DFT results

Sc3Zn4Ga4 (Immm, orthorhombic) by r²SCAN (remark: metallic, and in good metals electrons carry most of the heat) -> bulk over shear modulus 1.74, longitudinal sound speed 5.12 km/s, transverse sound speed 2.92 km/s, mean sound speed 3.24 km/s, Debye temperature 376 K, minimum lattice thermal conductivity 0.92 W/(m K)
3R-AgScO2 by r²SCAN -> bulk over shear modulus 3.44, longitudinal sound speed 5.83 km/s, transverse sound speed 2.67 km/s, mean sound speed 3.01 km/s, Debye temperature 374 K, minimum lattice thermal conductivity 1.1 W/(m K)
LiSr3AuO6 (R-3c, rhombohedral) by r²SCAN -> mean Bader basin volume (Li) 3.5 Å³, mean Bader basin volume (Sr) 16.2 Å³, mean Bader basin volume (Au) 11.5 Å³, mean Bader basin volume (O) 14.6 Å³
NiAsO2 (R-3m) by r2SCAN+U -> formation energy -0.90 eV per atom
Fe7B3 (P63mc) by r²SCAN -> magnetic moment 1.61 μB per atom
NaPb2InCl8 (P2/m, monoclinic) by r2SCAN+rVV10 -> electrons per atom (filled shells, Cl 3p) 5.5, band centre from the valence band top (filled shells, Cl 3p) -1.91 eV
FeAl2Se3S (P1, triclinic) by r²SCAN -> elastic constant (C11) 60.6 GPa, elastic constant (C12) 30.0 GPa, elastic constant (C13) 36.7 GPa, elastic constant (C22) 64.5 GPa, elastic constant (C23) 35.0 GPa, elastic constant (C33) 62.5 GPa
Zr4GaAlC2 (P-6m2) by r²SCAN -> resistivity times mean free path along worst axis 79.1 ×10⁻¹⁶ Ω m²
Sr2AgCuS2F2 (P-4m2, tetragonal) by r²SCAN -> distance to the next valence band 0.00 eV
LaCuAu4Ga2 (R-3m, rhombohedral) by r²SCAN -> resistivity times mean free path along worst axis 34.3 ×10⁻¹⁶ Ω m²
skutterudite EuRu4P12 by r²SCAN -> shear modulus 105 GPa, Young's modulus 262 GPa, Poisson ratio 0.24, density 5.87 g/cm³, hydrostatic bulk modulus 170 GPa, universal anisotropy index 0.03
Ba6Bi2SbN (P21/c, monoclinic) by HSE06 -> computed least direct gap 1.06 eV, computed band gap with spin-orbit coupling 0.86 eV, computed least direct gap with spin-orbit coupling 0.87 eV
Ir2ZnAl (P4/mmm, tetragonal) by r²SCAN -> formation energy -0.68 eV per atom
CaLaMgAl2Si3O12(OH) (P21/m) by r2SCAN + SOC -> r2SCAN gap with the coupling 5.21 eV
BaPd6As4 (P-6m2, hexagonal) by r²SCAN -> width of hyperbolic range 0.00 eV, mean interband ε2 from 800 to 2500 nm 39
Sr4InO5 (I4, tetragonal) by r²SCAN -> electrons per atom (filled shells, In 5s) 1.2, band centre from the Fermi level (filled shells, In 5s) -4.68 eV, electrons per atom (filled shells, In 5p) 1.0, band centre from the Fermi level (filled shells, In 5p) -4.04 eV, electrons per atom (filled shells, O 2p) 5.3, band centre from the Fermi level (filled shells, O 2p) -3.36 eV
HfTi2Si (Cmcm, orthorhombic) by r²SCAN -> nearest neighbours (Ti–Si) 2.58 Å, nearest neighbours (Hf–Si) 2.74 Å
Ti4W2C3S3 (C2/c, monoclinic) by r²SCAN -> volume 12.6 Å³ per atom
Sr2SmSbO6 (P21/c, monoclinic) by r²SCAN -> quadrupole coupling size (Sb) 13.5 MHz, highest NQR line (Sb) 3.59 MHz
Li(NH3)2Br (C2/c, monoclinic) by r2SCAN+rVV10 -> distance to the next valence band 0.00 eV
Cs2LiCeI6 (Fm-3m, cubic) by r2SCAN+U -> formation energy -1.71 eV per atom
Ba2PdSn6 (P-3m1) by r²SCAN -> resistivity times mean free path along worst axis 34.2 ×10⁻¹⁶ Ω m²
Cs3InSe3 (C2/m, monoclinic) by r2SCAN+rVV10 -> mean Bader basin volume (Cs) 41.0 Å³, mean Bader basin volume (In) 21.1 Å³, mean Bader basin volume (Se) 44.9 Å³
double perovskite Sr2MgOsO6 by r²SCAN -> states at the Fermi level per eV per atom of its element (Sr 4d) 0.060, states at the Fermi level per eV per atom of its element (Os 5d) 1.53, states at the Fermi level per eV per atom of its element (O 2p) 0.28
La5Sn3 (I4/mcm, tetragonal) by r²SCAN -> sizes of spin moments (with spin-orbit coupling, La) 0.33 μB, net spin moment (with spin-orbit coupling) 3.47 μB per formula unit
LaZn2Sn2 (Cmcm, orthorhombic) by r²SCAN -> electrons per atom (filled shells, La 5d) 2.5, band centre from the Fermi level (filled shells, La 5d) -2.14 eV, electrons per atom (filled shells, La 4f) 0.2, band centre from the Fermi level (filled shells, La 4f) -1.40 eV, electrons per atom (filled shells, Zn 3d) 10, band centre from the Fermi level (filled shells, Zn 3d) -7.82 eV
C12H13N3O4 (Cc, monoclinic) by r2SCAN+rVV10 -> mean Bader charge (C) 0.19 e, mean Bader charge (H) 0.19 e, mean Bader charge (O) -0.74 e, mean Bader charge (N) -0.61 e
AlHBr4 (C2/c, monoclinic) by r2SCAN+rVV10 -> computed band gap 4.37 eV
Al (R-3m, rhombohedral) by r²SCAN -> resistivity times mean free path along worst axis 5.91 ×10⁻¹⁶ Ω m²
Sr3Ge5 (P-62m, hexagonal) by r²SCAN -> formation energy -0.59 eV per atom
Mg8PtIn2 (Immm, orthorhombic) by r²SCAN -> width of hyperbolic range 0.00 eV, mean interband ε2 from 800 to 2500 nm 33
NiPd2As4 (C2/m, monoclinic) by r²SCAN -> field gradient Vzz (Ni) 2.20 ×10²¹ V/m², field gradient's asymmetry (Ni) 0.23, quadrupole coupling size (Ni) 8.63 MHz, highest NQR line (Ni) 4.35 MHz